Calculated properties

| Crystal | Space group | Case | Functional | Remark | Result |
|---|---|---|---|---|---|
| gaseous ReS2 | - | name: rhenium disulfide | binary-encounter-Bethe (BEB) theory on G0W0 levels//ωB97X-D3(BJ) | not checked against measurements | total EI cross section (70 eV) 13.6 Å²; total EI cross section (100 eV) 12.7 Å²; total EI cross section (200 eV) 9.60 Å²; total EI cross section (500 eV) 5.44 Å²; total EI cross section (1000 eV) 3.25 Å² |
| monoclinic hafnia | #14 | nearest-neighbor Si_{Hf}–Si_{Hf} pair, spin-polarized, total moment 1 μB at charge state -1 and 0 μB at charge state -2 | DD-r2SCAN | one charge is never the lowest (negative U) | (2-/-) level relative to the valence band maximum 5.39 eV; (2-/-) level's depth below the conduction band minimum 1.19 eV |